bare monoclinic ZrO2(-111), I atom (bonded to Zr of the surface; accepting an H bond from O) of reacted HI (split into I (on Zr) and H (on O)), coverage 0.75 per nm² by HSE06 ΔSCF on r2SCAN+rVV10 geometries (remark: its lab check passed, but had no case like this; other products may be lower) => binding energy Eb of the iodine 3d5/2 level with respect to the vacuum level of the surface without adsorbates (calibrated to one measured line) 624.04 eV